Calculated properties

Compound & Space group & Case & Method & Remark & Result \\
\hline
InAlP2 & P-4m2 & Cl-on-P substitution (Cl_P) & r²SCAN with HSE06 band edges & - & (+2/0) CTL above the VBM 1.26 eV; (+2/0) CTL below the CBM 1.00 eV \\
orthorhombic Pca2_1 ZrO2 with La and Sc on 6.25% and 6.25% of the cation sites and compensating V_O on 3.12% of the O sites & - & mechanically free, single Zr28La2Sc2O62 SQS, monodomain, long axis as 1, polarization as 3, sign of P taken from the fluorite reference & r²SCAN+rVV10 & not checked against measurements; a more distorted form of the stress-free polar phase is lower & piezoelectric modulus d33 -2.7 pm/V; piezoelectric modulus d31 -0.5 pm/V; piezoelectric modulus d32 -3.6 pm/V; piezoelectric modulus d15 -1.4 pm/V; piezoelectric modulus d24 8.7 pm/V; effective piezoelectric coefficient d33,f of a clamped film along c -4.16 pm/V \\
a-InGaO (In:Ga = 1:1) & - & O atom (neighbours In at 2.04 Å (which has 5 O), In at 2.06 Å (6 O), In at 2.10 Å (5 O); 2.69 Å from the defect) at an O vacancy (charge 0; the missing O was bonded to 3 In and 1 Ga; nearest metals In at 1.7 Å, Ga at 1.8 Å, In at 2.2 Å, In at 2.6 Å and Ga at 3.0 Å), broadening of 1 eV, energy axis shifted so the ZnO peak matches experiment & r²SCAN with half a core hole & not checked against measurements; a learned potential made the glass & O K-edge absorption cross section at the 1st of 3 peaks 0.90 Mb; oxygen K-edge photoabsorption cross section at peak 2 of 3 0.83 Mb; O K-edge XAS peak height (absolute cross section, 3rd of 3 peaks) 0.67 Mb \\
polar orthorhombic (Pca21) HfO2 with Mg on 6.25% of the cation sites and Mo on 6.25% of the cation sites & - & stress-free, one quasi-random Hf28Mg2Mo2O64 cell, single domain, axis 1 the long one and 3 along the polarization as counted from fluorite & HSE & not checked against measurements & elastic constant C44 88 GPa; elastic constant C55 69 GPa; elastic constant C66 112 GPa \\
Ru(C6H6) on Ru/Si-terminated RuSi(110) (CsCl type) with 14.4 Si/nm² precoverage & - & slab area 0.97 × 10⁻¹⁴ cm² per cell & optB88-vdW//rev-vdW-DF2 & the same calculation in rev-vdW-DF2 missed its lab check on clean surfaces; the surface itself rearranges & formation energy (reference species: Ru(s), CH4(g), H2(g)) 5.07 eV; change in adsorbate binding energy from the clean surface (positive = weakened, negative = strengthened) -0.70 eV \\
zinc blende gallium monoarsenide & - & complex of a Ga antisite on the As site and an As antisite on the Ga site (Ga_As–As_Ga), charge -1, spin 1/2, about C3v symmetry, nucleus: Ga with 4 As at 2.44 to 2.46 Å, 2.46 Å from the atom with the most spin, mean of 6 alike & HSE & this charge is never the stable one & net unpaired spin inside the atomic Voronoi polyhedron 0.017 electrons; atomic s spin population ρ_s (PAW sphere) 0.002 electrons; l = 1 component of the spin population in the atom's PAW sphere 0.003 electrons; d-orbital spin population in the atom's PAW sphere 0.004 electrons \\
(101) face of alpha-cristobalite SiO2 carrying 4.9 hydroxyls per square nanometre as single silanols & - & O atom (in H5O3Si2; bonded to H and O; accepting an H bond from O, donating an H bond to O) of the adsorbed product of the step O-SiH2(SiH3)* + O3 → O-SiH(SiH3)(OOOH)* (earlier: Si3H8 binds at O-H and loses SiH3 as SiH4), θ = 0.61 nm⁻² & r²SCAN ΔSCF on r²SCAN+rVV10 geometries & not checked against measurements; the product may have lower forms; less sure, as electrons probably drifted into a level that the hole pulls down & BE(O 1s) − BE(O 1s, O bonded to O in O3 gas) -2.36 eV; final-state contribution ΔE_final to the O 1s BE shift from O bonded to a neighboring O in gaseous O3 -1.38 eV \\
hexagonal La2O3 & P-3m1 & Ge on La's site next to N on O's site, charge 0, on the O site with 4 La at 2.37 to 2.45 Å & r²SCAN & - & Bader effective charge of an individual La atom at a distance of 3.8 Å from the defect center 2.11 e; ⟨q_Bader⟩ over 2 La atoms at 3.9 Å from the defect centre 2.09 e; Bader effective charge of an individual O atom at a distance of 4.1 Å from the defect center -1.44 e; Bader effective charge of an individual O atom at a distance of 4.3 Å from the defect center -1.40 e; ⟨q_Bader⟩ over 2 La atoms at 5.6 Å from the defect centre 2.09 e \\
HfO2 (hafnium(IV) oxide) & Pca2_1 & C-on-O substitution (C_O), O site with Hf coordination number 4 and average bond distance 2.18 Å, supercell moment 1 μB for charge +5, 0 μB for charge +4 & DD-r²SCAN & it has rearranged away from the named sites; one charge is never the lowest (negative U); an unsure charge correction; a lower structure may be missing & ΔQ (+5/+4) 2.54 amu^½ Å; largest shift in atomic position between the relaxed +5 and +4 charge states 0.21 Å \\
Si0.5Ge0.5(100)-(2×1), with one H on each dimer atom & - & etch step (*Ge)2(*SiH)Ge• + NF3(g) → (*Ge)2(*SiH)GeF + NF2(g) (the dangling bond taking F from NF3), 1.22 nm² cell & r²SCAN+rVV10 & its k-points omit Γ, so the gap may be too wide; one random arrangement of the alloy & E_LUMO − E_vac of the slab (after the step, any gaseous product desorbed) -3.73 eV \\
niobium diffusion along the Σ11 (113)[1-10] symmetric tilt grain boundary in face-centered cubic iridium & - & - & RPBE & the same calculation in r2SCAN missed its lab check & Q ∥ [1-10] (incl. any defect formation) 2.58 eV; Q ∥ [33-2] (incl. any defect formation) 3.56 eV; activation energy in the easiest direction minus the bulk value -1.52 eV; activation energy in the easiest direction minus the bulk value, plus the segregation energy -1.61 eV \\
amorphous 1:1:2 indium-gallium-zinc oxide & - & O atom (bonded to 1 In and 3 Zn; 3.90 Å from the defect) at interstitial H (charge +1; as a hydroxyl; nearest metals Zn at 2.5 Å, Zn at 2.5 Å, In at 2.7 Å, In at 2.7 Å and In at 2.7 Å) & r²SCAN & not checked against measurements; a learned potential made the glass; includes a lasting rearrangement of the glass; without the cell's charged background, about 0.2 eV higher per unit of positive charge; with the core hole its sign may differ & O 1s binding energy shift in the initial-state approximation, relative to the O mean in the pristine film -0.29 eV; O 1s BE shift (initial state only, same atom, defective minus pristine) 0.08 eV \\
gaseous MoO2Cl2(thf) & - & name: dichlorodioxo(tetrahydrofuran)molybdenum & PBE0-D3(BJ)//ωB97X-D3(BJ) & not checked against measurements & vertical IE 10.38 eV; adiabatic IP (cation fragments into a weakly bound complex) 9.06 eV; vertical electron affinity 1.21 eV; adiabatic EA with the anion optimized to a complex of weakly interacting fragments 2.41 eV; vertical detachment energy of the anion (weakly bound fragments) 3.33 eV \\
IrAl & Pm-3m & I_i migration, highest-energy transition state of 3D migration, I with 3 Al and 5 Ir neighbors, host Al off-site & r²SCAN & the real crystal is probably full of vacancies, unlike this ideal one & lower I vibrational frequency ħω normal to the jump path in a rigid host lattice 30 meV; energy ħω of the higher of the two I modes transverse to the diffusion path (frozen lattice) 35 meV \\
a-Ga2O3 & - & Ga atom (bonded to 5 O; 3.68 Å from the defect) at interstitial H (charge -1; as H on metal; nearest metals Ga at 1.6 Å, Ga at 2.0 Å, Ga at 2.7 Å, Ga at 2.9 Å and Ga at 2.9 Å) & HSE06 on r²SCAN geometries & such values missed their lab check; a learned potential made the glass; usually not the lowest form at this charge & ⁷¹Ga quadrupolar coupling constant C_Q 5.5 MHz \\
a-InZnO (In:Zn = 1:3) & - & O atom (bonded to 2 In and 2 Zn; 3.07 Å from the defect) at interstitial H (charge -1; as H on metal; nearest metals Zn at 1.6 Å, In at 1.9 Å, Zn at 2.4 Å, Zn at 3.1 Å and Zn at 3.4 Å) & LAK on r²SCAN geometries & such values missed their lab check; a learned potential made the glass; usually not the lowest form at this charge & electric quadrupole coupling constant C_Q of the O-17 nucleus -3.52 MHz \\
amorphous In-Ga oxide (In:Ga = 1:5) & - & O atom (neighbours Ga at 1.90 Å (which has 4 O), Ga at 1.91 Å (4 O), In at 2.12 Å (5 O); 2.14 Å from the defect) at an O vacancy holding one H (charge +1; as H on metal; the missing O was bonded to 1 In and 2 Ga; nearest metals Ga at 1.7 Å, Ga at 1.8 Å, In at 2.6 Å, Ga at 3.3 Å and In at 3.7 Å) & r²SCAN ΔSCF & not checked against measurements; a learned potential made the glass; without the cell's charged background, about 0.2 eV higher per unit of positive charge & O 1s XPS binding energy shift vs. the mean over O atoms in the defect-free film 0.27 eV \\
H-terminated Si(100)-(2×1) (one H per dimer atom) & - & etch step (*Si)2(*SiH)Si• + CCl4(g) → (*Si)2(*SiH)SiCl + CCl3(g) (the dangling bond taking Cl from CCl4), simulation box with 1.18 nm² in-plane area & rev-vdW-DF2//r²SCAN+rVV10 & not checked against measurements & reactant adsorption energy (negative if bound) -0.39 eV; overall reaction energy (isolated reactants to isolated products) -1.26 eV; energy change on forming the adsorbed products from the separated reactants -1.48 eV; desorption energy E_des of the volatile product 0.22 eV \\
H interstitial in amorphous In-Si-Zn-O (In:Si:Zn = 3:1:2) & - & total charge -1, r(H–In) = 1.84 Å, r(H–Zn) = 1.86 Å, r(H···O) = 2.44 Å to the nearest O & r²SCAN & a learned potential made the glass; this method's wavenumbers just missed their lab check & top harmonic frequency among the H vibrations 1551 cm^-1; Bader charge of H -0.48 e \\
the reaction SiH4* → SiH3* + H* on Si-terminated CoSi2(111) precovered with 5.4 Co per nm² & - & 1.12 nm² cell & rev-vdW-DF2 & not checked against measurements; an adsorbed state may be short-lived; it may split as it lands & surface reaction energy ΔE, each adsorbate in its own cell -0.97 eV \\
aqueous-phase Si–F hydrolysis of Si(OH)3-F by H2O & - & 1 extra explicit H2O, pure water with no added etchant, stepwise via adduct & ωB97M-V/C-PCM//B3LYP-D4 & this method missed its lab check & relative Gibbs energy of the pre-reactive complex (25 °C, separated reactants as zero) 8.7 kJ/mol; ΔG(separated reactants → intermediate adduct) at 25 °C 37.4 kJ/mol; Gibbs free energy of TS2 (Si–F bond cleavage with 2 H transfers) relative to the separated reactants at 25 °C 102.7 kJ/mol; Gibbs free energy of the product complex relative to the separated reactants at 25 °C 36.9 kJ/mol \\
a bilayer of PtSSe (Se-Pt-S from the bottom) on GaS sliding from AbbA BcA to AbbA CaB stacking & - & sites lettered from the bottom, anions in capitals, strained to a common lattice & rev-vdW-DF2 & not checked against measurements; sensitive to the choice of valence shells & interlayer binding energy (in AbbA CaB stacking) 16.99 meV/Å²; sliding barrier starting from the AbbA CaB stacking configuration 18.83 meV per unit cell; sliding barrier per area (out of AbbA CaB stacking) 1.665 meV/Å²; interlayer sliding barrier from the AbbA BcA stacking 11.92 meV per unit cell; peak interlayer shear stress (out of AbbA CaB stacking) 378 MPa \\
the aqueous cleavage of the Si-C bond of SiF3-C6H5 (a cluster model of a low-k film, as made or after a plasma) by water & - & 3 further explicit waters, in pure water, an alternative to the lowest path found, associative path & ωB97M-V/C-PCM//B3LYP-D4 & this method missed its lab check & effective activation Gibbs energy at 25 °C (maximum rise above the lowest preceding minimum, reactants included) 129.7 kJ/mol \\
vacant W site on the (103) surface of C11b-phase WSi2 with mixed Si/W termination & - & surface reconstruction not considered & PBEsol + transition-state theory with r²SCAN vibrations & the same calculation in r2SCAN missed its lab check on pure metals' adatoms; a lower path may exist; may not be converged with the cell's size; uses lower magnetic states in which it wasn't relaxed; this ideal face wouldn't be stable in equilibrium & decimal logarithm of the defect diffusivity in cm²/s for surface migration along [010] at 300 °C -28.3 \\
(Si, Ti)-codoped t-HfO2 (P42/nmc) with dopants on 6.25% and 6.25% of cation sites, respectively & - & 0 GPa, Hf28Si2Ti2O64 quasirandom supercell, single configuration & GGA-PBEsol & not checked against measurements; the tetragonal cell is distorted, and is tetragonal only on average & smallest of the three pseudocubic lattice parameters 5.004 Å; intermediate pseudocubic lattice constant 5.015 Å; long-axis lattice parameter of the pseudocubic cell 5.218 Å \\
Si–N bond cleavage in the silicon nitride cluster model Si(OH)F2-NHSiH3 by HF with HCl in aqueous solution & - & associative reaction path, 1 M etchant as a preformed complex, 3 added explicit waters & ωB97M-V/SMD//B3LYP-D4 & this method missed its lab check; ωB97M-V's Si-N barriers are far below those from measured etch rates & electronic part (gas phase) of the Gibbs activation barrier at 25 °C -43.3 kJ/mol; ΔΔG‡_solv (continuum model, 25 °C) 18.5 kJ/mol; contribution of the zero-point energy change to the free energy of activation at 25 °C 11.2 kJ/mol; finite-temperature enthalpy correction to the Gibbs free energy barrier (without ZPVE) at 25 °C 1.5 kJ/mol; ΔG‡ − ΔH‡ at 25 °C (entropic term, −TΔS‡) 51.8 kJ/mol \\
gaseous LaH(OiPr)2⁻ & - & doublet, anion of: hydridodiisopropoxolanthanum & ωB97X-D3(BJ) & - & r(La-H) (center to ligand) 2.238 Å; r(La-O) (center to ligand) 2.209 Å; angle between the La–H and La–O bonds 107 °; angle subtended at La by two O atoms 106 ° \\
TiTaN2 & I4_1/amd & vacancy-mediated migration of Cd, ordered compound, not a random alloy, X_N–V_N pair (X = migrating atom) & r²SCAN & - & Bader atomic charge of cadmium in the transition-state configuration -0.67 e; transition-state cadmium magnetic moment 0 μB; defect relaxation volume in the saddle-point configuration 21.2 Å^3; closest Cd-N contact in the saddle-point configuration 2.27 Å; closest Cd-Ti contact in the saddle-point configuration 2.39 Å; closest Cd-Ta contact in the saddle-point configuration 2.48 Å \\
gas-phase abstraction Ta((CH3)3CN)(N(CH3)2)3 + OH → Ta((CH3)3CN)(CH3NCH2)(N(CH3)2)2 + H2O & - & - & ωB97X-D3(BJ) & - & C–H interatomic distance for the bond that reacts in the first reactant 1.10 Å; Mayer bond order (MBO) of the reactive C–H bond in the first reactant 0.95; first reactant's Hirshfeld charge on tantalum 0.67 e; Hirshfeld charge of the reaction-site C atom in the first reactant -0.07 e \\
IrSi (iridium monosilicide) & Pnma & I interstitial (I_i), competing low-energy geometry, I_Si plus the kicked-out Si in an off-lattice position, I coordination: 6 Ir + 2 Si, d(I–nearest ideal Si site) = 0.12 Å & r²SCAN & - & I LVM energy (lowest of 3 modes, fixed host) 19 meV; intermediate ħω of the three localized I modes in a rigid host lattice 23 meV; highest of the three localised-mode energies of iodine (frozen host) 24 meV \\
wurtzite gallium mononitride & P6_3mc & complex of a native N interstitial and a S-on-N substitution (N_i–S_N), lowest formation energy configuration for each q & r²SCAN & the pair may not be bound; not checked against measurements & V_rel (q = +1, E_F = VBM) 21.2 Å^3; Ω_rel for q = +1 with E_F at the conduction-band minimum 26.9 Å^3; strain derivative of the defect formation energy, dE_f/dε, for biaxial tension in the (001) plane, q = +1, E_F at the VBM -435 meV/%; strain sensitivity of the defect formation energy under [100] uniaxial tensile stress, signed minimum over orientations (q = +1, Fermi level at VBM) -220 meV/%; max. dE_f/dε over orientations (uniaxial stress ∥ [100], tensile ε > 0, q = +1, E_F = E_VBM) -68 meV/% \\
isolated W adatom on Au(111) under 1.5% biaxial tensile strain & - & - & r²SCAN+rVV10 & the adatom is metastable, as it's lower once it enters or rearranges the surface & nearest-neighbor Au distance at the lowest-energy site 2.57 Å; vertical adatom height in the most favourable adsorption site, referenced to the clean surface's outermost atom 1.68 Å; Bader charge q in the most favorable site 0.78 e; size of the adatom's Hirshfeld spin moment at its lowest-energy binding site 3.21 μB \\